Computed values

At the ωB97M-V//ωB97X-D3(BJ) level, the gas-phase protolysis Ir(MeCp)(cod) + CH3OH → Ir(CH3O)(cod) + MeCpH (MeCpH: 1-methylcyclopentadiene, cod: 1,5-cyclooctadiene) shows an Eckart tunnelling correction κ for the highest-energy TS at 100 °C of 1, an Eckart tunnelling correction κ for the highest-energy TS at 200 °C of 1, an Eckart tunnelling correction κ for the highest-energy TS at 300 °C of 1 and an Eckart tunnelling correction κ for the highest-energy TS at 400 °C of 1.
According to r2SCAN+rVV10, Mo_2 cluster on α-cristobalite SiO2(101) functionalized with F at 4.9 per nm² (most stable three-dimensional or standing geometry) has a r_min(Mo-Mo) within the cluster of 2.00 angstrom, a shortest bond length to surface O of 3.09 angstrom, a net atomic charge summed over the cluster, Bader method of 0.11 e, a Hirshfeld net spin population N↑ − N↓ of the cluster of 0.1 Bohr magnetons and a cluster/support interaction energy with the isolated cluster kept at its adsorbed geometry (positive for attraction) of 0.26 eV.
According to rev-vdW-DF2, Co(EtCp) adsorbed on Al/Co-terminated CoAl(110) has a shortest Co-Co bond length at the adsorbate/surface interface of 2.26 angstrom, a nearest surface Al distance from adsorbate Co of 2.56 angstrom, a maximum C-C bond length within the adsorbate of 1.53 angstrom and a length of the longest Co-C bond within the adsorbed species of 2.13 angstrom.
According to RPBE on r2SCAN+rVV10 geometries, single Ti atom on freestanding monolayer 1H-MoS2 with a top-and-bottom S pair both substituted by O (remark: the same calculation in r2SCAN+rVV10 missed its lab check) has an E_TS − E_free atom for penetration through the sheet of -0.59 eV and a transition-state energy for passing through the sheet, relative to an adatom on the pristine sheet of 1.49 eV.